DFT results

NaLiIn2O4 in I-4; DFT-LDA (remark: doubtful: it includes the strain energy of another functional's geometry); energy of mixing ΔE_mix (reference states: NaInO₂ and LiInO₂, both in space group I4̄2d): 18.73 meV atom⁻¹